According to r2SCAN+rVV10 on r2SCAN geometries, brittle cleavage parallel to the (100) crystallographic plane of Si2N2O (Cmc2_1) (sinoite-type, c < b < a setting, cleavage plane through an atomic layer, its atoms divided between the two surfaces, both O-terminated) (remark: not checked against measurements; this cut was chosen for its relaxed work, and a flat one may break fewer bonds) has a rigid work of separation (both faces together, unrelaxed) of 7.08 J/m² and a peak traction (in rigid separation, estimated at r2SCAN's peak opening) of 55.5 GPa.